At the DD-RSH-CAM level, hafnium replacing gallium (Hf_Ga) in luzonite Ga₀.₇₅Al₀.₂₅As (#215) (an ordered alloy) shows a distance between Hf and its nearest neighbor As in the +1 charge state of 2.59 Å, a Hf off-site displacement, q = +1 of 0.02 Å, a distance between Hf and its nearest neighbor As in the 0 charge state of 2.60 Å and a Hf off-site displacement, q = 0 of 0.02 Å.